Task: estimate the LAK result for HfTa2C3 in P-3m1.
Answer: computed electronic band gap 0.00 eV